DFT results

ThOS (thorium oxysulfide) (P4/nmm, no. 129)
functional: r²SCAN+D4
density: 8.75 g/cm³
experiment: density = 8.78 g/cm³ (PbFCl type, X-ray density)

ErAl3C3 (P63/mmc)
functional: r²SCAN
density: 5.48 g/cm³
decomposition energy (negative if stable): -115 meV per atom

AlOCl (aluminum oxychloride) (Pmmn, no. 59)
functional: r²SCAN
density: 2.83 g/cm³
decomposition energy (negative if stable): -1 meV per atom
cohesion energy: 5.21 eV atom⁻¹
experiment: density = 2.6 g/cm³ (powder, X-ray density, X-ray diffraction)

K<sub>3</sub>SrAlO<sub>4</sub> (C2, no. 5)
functional: PBE
density: 2.49 g/cm³
decomposition energy (negative if stable): 145 meV per atom
cohesion energy: 4.22 eV atom⁻¹